Compound; System; Theory; Remark; per-cell infrared absorption intensity summed over x and y in the surface plane [km/mol]
α-quartz SiO2(10-10) with 7.6 vicinal silanols per nm²; "band of the antisymmetric Si-C stretch of CH3 bonded to Si (mixed with the rock of CH3 bonded to Si; one mode per cell) at the reacting site after the step O-H* + SiMe3(NMe2) → O-SiMe3* + HNMe2, 1.3 nm² cell"; GGA-PBEsol; "not checked against measurements; the product may have lower forms; less sure, as it couples to atoms that were held; rough, from few k-points"; 210